- Ca2LaNbO6 [R3], -1% biaxial strain in the (0001) plane: MACE-MPA-0 (machine-learned potential) atomic volume 15 Å3/atom